Calculated properties

AlAg2 (#8) was studied in GGA-PBEsol, where its cell volume per atom equals 16.2 A^3/atom.
AuAgCs2Br5Cl (#42) was studied in MACE-MPA-0 (machine-learned potential), where its cell volume per atom equals 36.2 A^3/atom.
AlNiHf (#189) was studied in PET-OMat-S (machine-learned potential), where its cell volume per atom equals 15.6 A^3/atom.
Within HSE06 hybrid DFT, CsGaBr4 (cesium tetrabromogallate) (#62) is found to have a cell volume per atom of 41.0 A^3/atom.